DFT results

In₂SeS in #156 (at a pressure of 4.5 GPa) was studied in PBE+D3(BJ), where its directional harmonic mean hole mass ⟨1/mh*⟩⁻¹ equals 0.308 m_0.

Within LDA, SnSi₄C₅ in #160 (under biaxial strain of +3% in the (0001) plane, other dimensions fixed) is found to have a directional harmonic mean hole mass ⟨1/mh*⟩⁻¹ of 0.638 m_0, a ΔE vs. the undeformed cell of 32.22 meV/atom and a half-trace of the in-plane stress tensor (compression negative) of 14.55 GPa.

Within LDA, TaWTe4 in P-6m2 is found to have an average volume per atom of 24.4 Å3/atom.

Ga₄VHf in #47 was studied in LDA, where its density of states within about 0.2 eV of the Fermi energy equals 0.594 states/eV per atom, its spin polarization near the Fermi level equals 15.97 % and its maximum site-projected spin moment equals 0.613 Bohr magnetons.